1. rutile GeO₂, point defect Os_Ge, μ_tot(q = +1) = 3 μB, μ_tot(q = 0) = 2 μB: HISS (remark: the spin is unsure; such barriers missed their lab check, and real ones can be far lower) electron capture barrier E_b (classical, CCD, initial charge state q = +1) 1.37 eV, Marcus barrier height for electron trapping at the defect with charge +1 1.35 eV, E_b,p (classical, CC diagram, q = 0 before capture) 0.65 eV, hole capture barrier from Marcus theory (initial charge state 0) 0.63 eV
2. α-Al₂O₃, point defect Mo_Al, μ_tot(q = +2) = 1 μB, μ_tot(q = +1) = 2 μB: DD-r2SCAN (remark: from an extrapolated curve; such barriers missed their lab check, and real ones can be far lower) E_b,p (classical, CC diagram, q = +1 before capture) 0.66 eV
3. diamond cubic Si [Fd3̄m], (Au_Si–Siᵢ) defect complex, net spin moment: 1 μB for charge 0, 0 μB for charge -1, metastable defect configuration for charge -1: DFT (r2SCAN) (remark: it has rearranged away from the named sites; one charge is never the lowest (negative U); one charge would lose its carrier to a band; such barriers missed their lab check, and real ones can be far lower) electron capture barrier E_b (classical, CCD, initial charge state q = 0) 0.01 eV, Marcus barrier height for electron trapping at the defect with charge 0 0.01 eV
4. β-Si3N4 [P63/m], interstitial H next to interstitial H, net spin 0 μB at charge +2 and 1 μB at charge +1: HISS (remark: one charge is never the lowest (negative U); the pair isn't bound at some charges; one vibration describes it poorly; from an extrapolated curve; such barriers missed their lab check, and real ones can be far lower) electron capture barrier E_b (classical, CCD, initial charge state q = +2) 0.01 eV, Marcus barrier height for electron trapping at the defect with charge +2 0.14 eV, hole capture barrier from Marcus theory (initial charge state +1) 0.05 eV
5. hafnium oxide (HfO₂) [Pca2₁], point defect W_Hf, μ_tot(q = +1) = 1 μB, μ_tot(q = 0) = 2 μB: DFT (r2SCAN) (remark: from an extrapolated curve; such barriers missed their lab check, and real ones can be far lower) E_b,p (classical, CC diagram, q = 0 before capture) 1.09 eV
6. indium gallium zinc oxide (InGaZnO₄) [P2/m], (Hf_In–V_Ga) defect complex, cations ordered, In site, first shell of 6 O with mean distance 2.19 Å, m_tot = 1 μB at q = -1 and 0 μB at q = -2: HISS (remark: from an extrapolated curve; such barriers missed their lab check, and real ones can be far lower) E_b,p (classical, CC diagram, q = -2 before capture) 0.13 eV
7. low quartz (SiO₂), (C_Si–Hᵢ) defect complex, net spin moment: 1 μB for charge 0, 0 μB for charge -1, metastable defect configuration for charge -1: hybrid DFT (HSE06) (remark: it has rearranged away from the named sites; one charge is never the lowest (negative U); such barriers missed their lab check, and real ones can be far lower) electron capture barrier E_b (classical, CCD, initial charge state q = 0) 0.03 eV, Marcus barrier height for electron trapping at the defect with charge 0 0.02 eV, hole capture barrier from Marcus theory (initial charge state -1) 2.10 eV
8. 3C-SiC [F-43m], Au on Si's site, net spin 3 μB at charge 0 and 2 μB at charge -1: HISS (remark: the spin is unsure; from an extrapolated curve; such barriers missed their lab check, and real ones can be far lower) electron capture barrier E_b (classical, CCD, initial charge state q = 0) 0.26 eV